| crystal | space group | case | functional | remark | result |
|---|---|---|---|---|---|
| ScSnH (scandium tin hydride) | Cmcm | (001) surface | DFT-r2SCAN | perhaps lowered by a distortion | surface energy 0.7 J/m² |
| Cs2KSbBr6 | Fm-3m | - | r²SCAN+rVV10 | - | net spin moment 0.0 μ_B/atom |
| Cd5In2Te8 (cadmium indium telluride) | I-4m2 | - | DFT-HSE06 | - | calculated smallest direct band-gap energy E_g,dir 1.50 eV; calculated E_g (with SOC) 1.21 eV |
| Hf3BeN (hafnium beryllium nitride) | Cmcm | (011) surface | DFT-r2SCAN | - | work function 3.8 eV |
| Zr2Ge3 (zirconium germanide) | Fmmm | - | DFT-r2SCAN | - | net spin moment 0.0 μ_B/atom |
| Ba8Zr3Sb4O24 | I4/mmm | - | DFT-HSE06 | - | D_calc 6.57 g/cc; formation energy ΔE_cp relative to the most competing phases -21 meV atom⁻¹ |
| VSi31O64 | C2 | - | DFT-r2SCAN | - | cell volume per atom 14 Å³/atom |
| zinc blende AlP | - | substitutional iron impurity at the aluminum site (Fe_Al) | r²SCAN, against HSE06's band edges | - | acceptor level above the VBM 1.56 eV; deepest defect transition level, from the nearer of the VBM and CBM 0.73 eV; peak emission energy E_em of the defect 1.44 eV; classical barrier for nonradiative carrier capture 4.43 eV |
| Sr4CdO5 (strontium cadmium oxide) | I4/m | - | PBE0 | - | net spin moment 0.0 μ_B/atom |
| K2NiF4-type Ba2SnO4 (001) | - | - | HSE06, as a correction to r²SCAN | - | EA (HSE06) 0.35 eV; ionization energy I from DFT-HSE06 4.72 eV |
| Mg8HgBe7Te16 (magnesium mercury beryllium telluride) | I-4 | - | HSEsol | - | net spin moment 0.0 μ_B/atom |
| garnet-type Co3Al2Si3O12 | - | - | r²SCAN+U | - | net spin moment 0.0 μ_B/atom |